When a free-standing (101) film of 4 cation layers cut from rutile (P42/mnm) SnO2 (bare) is calculated with r2SCAN+rVV10 (remark: not checked against measurements), the surface stress along the cell's 4.75 Å edge (positive if tensile) is 2.84 N/m, the surface stress perpendicular to the cell's 4.75 Å edge (positive if tensile) is 3.10 N/m and the magnitude of the shear surface stress along the cell's 4.75 Å edge is 0.01 N/m. We ran r2SCAN+rVV10 on a free-standing α-Al2O3(0001) slab (corundum, R-3c) with 6 cation layers (4.8 x 4.8 x 13.0 Å reference cell for hkl, uncovered surfaces) (remark: not checked against measurements) and found that its surface stress along the cell's 4.75 Å edge (positive if tensile) is -4.46 N/m, its surface stress perpendicular to the cell's 4.75 Å edge (positive if tensile) is -4.45 N/m and its magnitude of the shear surface stress along the cell's 4.75 Å edge is 0.00 N/m.